Simulation summary

According to r²SCAN, monoclinic La$_{2}$Fe$_{2}$P$_{2}$N (C2/m) has a principal EFG component V$_{zz}$ at the P site of -0.61 ×10²¹ V/m², a (V$_{xx}$ − V$_{yy}$)/V$_{zz}$ at the P site of 0.64, a principal EFG component V$_{zz}$ at the N site of 0.19 ×10²¹ V/m², a (V$_{xx}$ − V$_{yy}$)/V$_{zz}$ at the N site of 0.91, a N NQCC (absolute value) of 0.096 MHz and a highest nuclear quadrupole resonance frequency of nitrogen of 0.094 MHz. According to r²SCAN, K2S2O5 (P21/m) has an average partial charge on potassium by Bader partitioning of 0.90 e, an average partial charge on sulfur by Bader partitioning of 2.59 e and an average partial charge on oxygen by Bader partitioning of -1.39 e. According to r2SCAN shifted to the HSE06 gap, Mg2PaOsO8 (Cmmm) has a computed excess of the optical onset over the energy gap of 0.45 eV, an energy at which direct absorption first reaches 10 per micrometre of 1.95 eV and an ideal solar cell efficiency for a 0.5 μm thick absorber with direct absorption only of 19.0 %. At the r2SCAN+rVV10 level, WMoTe2Se2 (P-6m2) shows a bulk modulus B of 46 GPa. At the r2SCAN+rVV10 level, monoclinic KNbOBr$_{4}$ (C2) shows an electron effective mass along the c axis of 0.85 m_e, a m$_{e}$*[010] of 7.4 m_e and a m$_{e}$* (⊥ bc) of 25 m_e. According to r²SCAN, CaLaAg4Si4 (P4/mmm) has an interband ε$_{2}$ at 3 eV of 12 and an interband ε$_{2}$ at 5 eV of 8.4. At the r2SCAN+U+rVV10 level, triclinic BiW$_{2}$O$_{2}$Cl$_{8}$ (P$\bar{1}$) shows a number of electrons in occupied 6s states per Bi atom of 2.0, a centre of gravity of the occupied Bi 6s states with respect to the top of the valence band of -10.36 eV, a number of electrons in occupied 6p states per Bi atom of 1.5, a centre of gravity of the occupied Bi 6p states with respect to the top of the valence band of -4.36 eV, a number of electrons in occupied 5d states per W atom of 3.6 and a centre of gravity of the occupied W 5d states with respect to the top of the valence band of -4.56 eV. At the r2SCAN+U level, WP4O12 (C2/c) shows a separation of the two highest valence bands in the VBM spin channel of 0.00 eV. According to r2SCAN+rVV10, rhombohedral MnV$_{2}$Se$_{4}$S$_{2}$ (R3m) has a volume scaling exponent of the magnetic moment of 0.49 and a B of 33.9 GPa. According to r²SCAN, Ca5Si3 (I4/mcm) has a real part ε$_{1}$ of the complex permittivity for 633 nm light of 15 and an imaginary part of the dielectric function at 633 nm of 12. According to r2SCAN with spin–orbit coupling, monoclinic Zr$_{2}$Fe$_{3}$Ni$_{4}$ (C2/m) has a spin-only saturation magnetization μ₀M_s of 0.76 T. At the r²SCAN level, Ca2AuGa3 (Fmmm) shows a volume-normalized absorption cross section of a small nanosphere in water (400–700 nm) of 28 μm²/μm³ and a volume-normalized absorption cross section of a small nanosphere in water (700–1350 nm) of 4.5 μm²/μm³. According to r²SCAN, NiAgZn4 (C2/m) has a volume-normalized absorption cross section of a small nanosphere in water (400–700 nm) of 16 μm²/μm³ and a volume-normalized absorption cross section of a small nanosphere in water (700–1350 nm) of 4.3 μm²/μm³. At the GW (G₀W₀@r2SCAN) level, kotoite-type Cd$_{3}$(BO$_{3}$)$_{2}$ shows a computed minimum direct band gap of 3.84 eV, a quasiparticle residue at the top of the valence band of 0.78, a renormalisation factor Z at the conduction-band minimum of 0.84, a computed fundamental gap including spin–orbit effects of 3.84 eV and a computed lowest direct bandgap including spin-orbit interaction of 3.84 eV. At the r²SCAN level, hexagonal VAlB$_{4}$ (P6/mmm) shows a modulus of rigidity of 183 GPa, an E of 431 GPa, a Poisson's coefficient ν of 0.18, a crystallographic density D$_{x}$ of 4.11 g/cm3, a B of 218 GPa and a Ranganathan–Ostoja-Starzewski anisotropy index of 1.1. At the r2SCAN+rVV10 level, rhombohedral AgIn$_{2}$Bi (R3m) shows a distance between the nearest silver and indium atoms of 2.86 Å and a distance between the nearest silver and bismuth atoms of 3.02 Å. At the r2SCAN+rVV10 level, monoclinic BaMnSiSe$_{4}$ (P2$_{1}$/m) shows a number of electrons in occupied 5p states per Ba atom of 6.0, a centre of gravity of the occupied Ba 5p states with respect to the top of the valence band of -13.29 eV, a number of electrons in occupied 3d states per Mn atom of 5.3, a centre of gravity of the occupied Mn 3d states with respect to the top of the valence band of -3.07 eV, a number of electrons in occupied 3p states per Si atom of 2.3 and a number of electrons in occupied 4p states per Se atom of 4.9. According to r²SCAN, orthorhombic ZrPdIn$_{2}$ (Cmcm) has a reflection dip wavelength λ$_{dip}$ of 390 nm and a reflectivity at the dip of 43 %. According to r²SCAN, rhombohedral ordered Zr$_{0.75}$Ti$_{0.25}$N (R$\bar{3}$m) has a principal EFG component V$_{zz}$ at the Ti site of 0.20 ×10²¹ V/m², a (V$_{xx}$ − V$_{yy}$)/V$_{zz}$ at the Ti site of 0.00, a Ti NQCC (absolute value) of 1.19 MHz and a highest nuclear quadrupole resonance frequency of titanium of 0.255 MHz. At the HSE06 level, triclinic Ba$_{2}$C$_{2}$I (P$\bar{1}$) shows a computed fundamental gap including spin–orbit effects of 0.00 eV. At the r²SCAN level, Y3Pd4In2 (C2/m) shows an unscreened free-carrier plasma energy ħω_p of 3.70 eV, a minimum principal-axis bare plasma energy ħω_p,min of 2.75 eV, a ħω of the lowest plasmon of 11.88 eV, a −ε$_{1}$/ε$_{2}$ at 633 nm of 0.41, a total solar absorptance of an opaque surface of 40 % and a fraction of daylight transmitted by a 10-nm-thick film of 41 %. According to r²SCAN, La4Pd3Zn (Pmm2) has an interband ε$_{2}$ at 0.5 eV of 74, an interband ε$_{2}$ at 0.75 eV of 49, an interband ε$_{2}$ at 1 eV of 32, an interband ε$_{2}$ at 1.25 eV of 21, an interband ε$_{2}$ at 1.5 eV of 19 and an interband ε$_{2}$ at 2 eV of 14. According to r2SCAN+rVV10, orthorhombic CsTb$_{2}$Ag$_{3}$Te$_{5}$ (Cmcm) has a formation energy per atom of -1.05 eV per atom. At the HSE06 level, K4BiSc3O8 (R-3m) shows a computed fundamental gap including spin–orbit effects of 3.19 eV. According to r²SCAN, tetragonal ordered Hf$_{0.5}$Ti$_{0.5}$Pd$_{7}$ (P4/mmm) has a number of electrons in occupied 5d states per Hf atom of 2.7, a normalized first moment of the occupied Hf 5d projected density of states about E$_{F}$ of -3.32 eV, a number of electrons in occupied 3d states per Ti atom of 2.6, a normalized first moment of the occupied Ti 3d projected density of states about E$_{F}$ of -2.59 eV, a number of electrons in occupied 4d states per Pd atom of 9.3 and a normalized first moment of the occupied Pd 4d projected density of states about E$_{F}$ of -2.72 eV. According to r²SCAN, MgPt12In3 (P4/mmm) has a number of electrons in occupied 5d states per Pt atom of 9.0, a normalized first moment of the occupied Pt 5d projected density of states about E$_{F}$ of -3.16 eV, a number of electrons in occupied 5s states per In atom of 1.2, a normalized first moment of the occupied In 5s projected density of states about E$_{F}$ of -6.35 eV, a number of electrons in occupied 5p states per In atom of 2.1 and a normalized first moment of the occupied In 5p projected density of states about E$_{F}$ of -4.74 eV. At the r²SCAN level, Na2ZnCl2F2 (C2/m) shows an electron effective mass m* of 0.46 m_e. At the r2SCAN+rVV10 level, the 121Sb Mössbauer spectrum of Na2CaHgSb2 (Pmc21) shows a mean isomer shift δ with respect to InSb of 0.71 mm/s. At the r²SCAN level, tetragonal Ag$_{4}$SbTe (P4/mmm) shows an average partial charge on silver by Bader partitioning of 0.10 e, an average partial charge on antimony by Bader partitioning of -0.02 e and an average partial charge on tellurium by Bader partitioning of -0.39 e. According to HSE06, monoclinic Pa$_{2}$ZrSe$_{6}$ (C2/m) has a computed energy gap of 1.22 eV. According to r²SCAN, tetragonal Yb$_{2}$CoH$_{5}$ (I4mm) has a Curie temperature of 40 K, a magnetic transition temperature from mean-field theory (MFT) of 47 K, a Weiss constant θ of 47 K and a magnon bandwidth W of 105 meV. At the r²SCAN level, hexagonal CoCN$_{2}$ (P6$_{3}$/mmc) shows an electron mass m* in the basal (ab) plane of 2.5 m_e.